Within r2SCAN+U, Na$_{5}$PuO$_{6}$ [C2/m] is found to have a Pu-site μ$_{spin}$ magnitude (incl. SOC) of 1.16 Bohr magnetons and a net spin magnetisation including spin-orbit coupling of 0.97 μB per formula unit.
Li$_{3}$Pa$_{2}$PuSe$_{6}$ [C2/m] was studied in r²SCAN, where its Pa-site μ$_{spin}$ magnitude (incl. SOC) equals 1.09 Bohr magnetons and its Pu-site μ$_{spin}$ magnitude (incl. SOC) equals 4.91 Bohr magnetons.
Within r²SCAN, CsCmNb$_{2}$O$_{7}$ [Pmc2$_{1}$] is found to have a magnitude of the Cm spin magnetic moment with spin-orbit coupling of 6.19 Bohr magnetons.
LaPuO2I2 [P4mm] was studied in r2SCAN+rVV10, where its Pu-site μ$_{spin}$ magnitude (incl. SOC) equals 4.18 Bohr magnetons.
Ti2AuAl3 [R-3m] was studied in r²SCAN, where its Ti-site μ$_{spin}$ magnitude (incl. SOC) equals 0.57 Bohr magnetons and its net spin magnetisation including spin-orbit coupling equals 1.32 μB per formula unit.
Within r²SCAN, Mn$_{2}$PdAu$_{9}$ [P4/mmm] is found to have a Mn-site μ$_{spin}$ magnitude (incl. SOC) of 4.36 Bohr magnetons.
CoRh4Pt [P4/mmm] was studied in r²SCAN, where its Co-site μ$_{spin}$ magnitude (incl. SOC) equals 2.21 Bohr magnetons and its net spin magnetisation including spin-orbit coupling equals 3.19 μB per formula unit.
Within r²SCAN, TaMnPt2 [Pmmm] is found to have a Ta-site μ$_{spin}$ magnitude (incl. SOC) of 0.17 Bohr magnetons and a Mn-site μ$_{spin}$ magnitude (incl. SOC) of 3.84 Bohr magnetons.